Calculated properties

crystal, space group, system, observed, method, remark, result
AuPbSb, F-43m, on the lattice of AuSnSb, -, DFT-HSE06, -, calculated electronic band gap 0.00 eV
B8P6SbAs, Amm2, -, -, GLLB-SC, -, calculated E_g (direct) 1.633 eV
TaRh, P21/m, -, -, SCAN, doubtful: it includes the strain energy of another functional's geometry, total-energy difference E − E_Pmma -12.91 meV/atom
Sb4Te3, R-3m, -3% uniaxial strain along [11-20], "unstrained Sb4Te3 (laitakarite type, R-3m): a = 4.26, c = 41.55 Å", DFT-r2SCAN, -, cell length a 4.304 Å; unit-cell parameter c 44.43 Å; ρ_calc 6.196 g/cm^3; average nearest-neighbor distance ⟨d_NN⟩ 2.986 Å; minimum first-shell distance around Sb 2.896 Å; maximum distance from Sb to its first-shell neighbors 3.174 Å